{"formula": "CoMgSi₂", "sg": "Cmcm, No. 63", "xc": "r2SCAN", "shear modulus [GPa]": 72, "Young's modulus [GPa]": 179}
{"formula": "BiSc₄Te₃", "sg": "P-3m1, No. 164", "xc": "r²SCAN+rVV10", "shear modulus [GPa]": 39, "Young's modulus [GPa]": 98}